Simulation summary

According to r²SCAN+rVV10, the MnBa3N3(0001) surface in No. 176 (13.6-Å-thick slab) (remark: doubtful: it includes the strain energy of another functional's geometry) has a surface energy σ of 0.62 J/m2.